PBEsol gives monoclinic Sn4STe3 (Pm) a heat of formation of -0.3 eV/atom.

LAK gives tetragonal Ta3W3N4 (P4mm) (remark: doubtful: it includes the strain energy of another functional's geometry) a heat of formation of -0.7 eV/atom.

When Sc2O3 (C-type (bcc), Ia-3) is measured, the formation enthalpy is -1909 kJ/mol, or -3.957 eV/atom (298.15 K). r2SCAN+rVV10 gives Sc2O3 (R-3c) a heat of formation of -3.9 eV/atom.

PBE gives C14 ScRu2 (remark: doubtful: it includes the strain energy of another functional's geometry) a heat of formation of -0.4 eV/atom.

PBE gives trigonal InGaAlP3 (P3m1) a heat of formation of -0.4 eV/atom.

PBE+D3 gives monoclinic Mg2ZnO3 (C2/m) (remark: doubtful: it includes the strain energy of another functional's geometry) a heat of formation of -2.3 eV/atom.

r2SCAN+rVV10 predicts that monoclinic WMo3Se2Te6 (Pm) (remark: doubtful: it includes the strain energy of another functional's geometry) has a heat of formation of -0.3 eV/atom.

r2SCAN gives orthorhombic Rb2As3 (Fmmm) a heat of formation of -0.6 eV/atom.